DFT results

* ordered Hf0.25Zr0.25Ti0.5Si2 (Cm): rev-vdW-DF2 (remark: doubtful: it includes the strain energy of another functional's geometry) excess enthalpy over a mechanical mixture of Amm2 HfTiSi4 and Amm2 ZrTiSi4 0.186 meV atom⁻¹